formula & space group & case & theory & remark & result \\
\hline
YAG (yttrium aluminum garnet) & - & interstitial copper atom & DD-RSH-CAM & a lower state may be missing; less sure for a partly filled d or f shell; the host's gap may be too wide; this method missed its lab check & transition level above valence band (+2/+1) 4.30 eV; transition level below conduction band (+2/+1) 3.79 eV; transition level above valence band (+1/-1) 7.54 eV; transition level below conduction band (+1/-1) 0.55 eV \\
gallium antimonide & - & magnesium substitutional on gallium & r2SCAN+rVV10 with HSE06 band edges + a hydrogenic model with r2SCAN's band mass & an unsure finite-size correction; spin-orbit coupling matters here, and is left out; this method missed its lab check & transition level above valence band (0/-1) 0.02 eV; transition level below conduction band (0/-1) 0.86 eV \\
rutile stannic oxide & - & zinc substitutional on tin & r2SCAN with HSE06 band edges + a polaron self-interaction correction & may be too deep; the host's gap may be too narrow; the carriers probably lie mostly on the host's atoms & transition level above valence band (-1/-2) 1.65 eV; transition level below conduction band (-1/-2) 1.21 eV \\
Y interstitial in a-Si$_{3}$N$_{4}$ & - & lowest-energy site per supercell, averaged over supercells & DD-PBE0 on r2SCAN geometries & not checked against measurements; a learned potential made the glass; the guest binds to a flaw of the glass in some cells; an electronic state is unsure; charge or spin leaves the guest in some cells & transition level above valence band (+1/0) 3.26 eV \\
α-quartz silicon dioxide & - & complex of an arsenic substitutional on silicon and an interstitial hydrogen atom, net magnetization 1 μB (q = +1), 0 μB (q = 0), metastable geometry for q = 0 & r²SCAN & one charge is never the lowest (negative U); this method missed its lab check & transition level above valence band (+1/0) 1.35 eV; transition level below conduction band (+1/0) 5.26 eV \\
InAl$_{7}$N$_{8}$ & Cm & tungsten substitutional on aluminum, chemically ordered alloy, 4b site, 4 N neighbors, mean bond length 1.90 Å & HSE06 & spin-orbit coupling matters here, and is left out; less sure for a partly filled d or f shell; the host's gap may be too narrow & transition level above valence band (+3/+2) 1.57 eV; transition level below conduction band (+3/+2) 2.98 eV; transition level above valence band (+2/+1) 2.21 eV; transition level below conduction band (+2/+1) 2.34 eV; transition level above valence band (+1/0) 3.64 eV; transition level below conduction band (+1/0) 0.91 eV \\
sapphire (aluminum oxide) & - & silicon substitutional on oxygen & DD-RSH-CAM & the host's gap may be too wide & transition level above valence band (+4/+3) 5.66 eV; transition level below conduction band (+4/+3) 4.32 eV; transition level above valence band (0/-1) 6.95 eV; transition level below conduction band (0/-1) 3.03 eV; transition level above valence band (-1/-2) 7.76 eV; transition level below conduction band (-1/-2) 2.22 eV \\
indium gallium zinc oxide & R3m & rhodium substitutional on gallium & HSE06 & less sure for a partly filled d or f shell; the host's gap may be too narrow & transition level above valence band (+1/0) 1.05 eV; transition level below conduction band (+1/0) 1.99 eV; transition level above valence band (0/-1) 2.79 eV; transition level below conduction band (0/-1) 0.24 eV \\
vacancy of S in free-standing monolayer WS2 (2H) under 2% biaxial compression & - & - & rev-vdW-DF2 & such values missed their lab check & transition level above valence band (0/-1) 1.79 eV; transition level below conduction band (0/-1) 0.08 eV; transition level relative to the vacuum level (0/-1) -4.05 eV \\
Si_Mo point defect in suspended monolayer 2H-MoS$_{2}$ & - & - & r2SCAN+rVV10 & such values missed their lab check & transition level above valence band (-1/-2) 1.84 eV; transition level below conduction band (-1/-2) -0.07 eV; transition level relative to the vacuum level (-1/-2) -4.32 eV \\
cubic STO & - & molybdenum substitutional on titanium & DD-RSH-CAM & less sure for a partly filled d or f shell; a charge may not be stable & transition level above valence band (+1/0) 3.04 eV; transition level below conduction band (+1/0) 1.23 eV \\
monoclinic HfO2 & P21/c & As on O's site, on the O site with 3 Hf neighbours at a mean 2.08 Å, net spin 1 μB at charge +2 and 0 μB at charge +1, in a metastable form at charge +1 & r²SCAN & it has rearranged away from the named sites; one charge is never the lowest (negative U); this method missed its lab check & transition level above valence band (+2/+1) 2.02 eV; transition level below conduction band (+2/+1) 2.57 eV \\
β-silicon nitride & - & zirconium substitutional on silicon, net magnetization 0 μB (q = 0), 1 μB (q = -1) & r²SCAN & this method missed its lab check & transition level above valence band (0/-1) 3.84 eV; transition level below conduction band (0/-1) 1.14 eV \\
Mo on W's site in free-standing monolayer 2H-WSe2 & - & - & HSE06 & such values missed their lab check & transition level above valence band (0/-1) 2.30 eV; transition level below conduction band (0/-1) -0.23 eV; transition level relative to the vacuum level (0/-1) -3.17 eV \\
As on In's site in free-standing monolayer InSe & - & - & HSE06 & such values missed their lab check & transition level above valence band (+2/+1) 0.19 eV; transition level below conduction band (+2/+1) 2.08 eV; transition level relative to the vacuum level (+2/+1) -6.24 eV; transition level above valence band (+1/0) 0.70 eV; transition level below conduction band (+1/0) 1.57 eV; transition level relative to the vacuum level (+1/0) -5.74 eV \\
In$_{3}$AlAs$_{4}$ & P$\bar{4}$3m & interstitial ruthenium atom, alloy with an ordered atomic arrangement & HSE06 & a lower state may be missing; spin-orbit coupling matters here, and is left out; less sure for a partly filled d or f shell; a charge may not be stable; this method missed its lab check & transition level above valence band (+2/+1) 0.30 eV; transition level below conduction band (+2/+1) 0.74 eV \\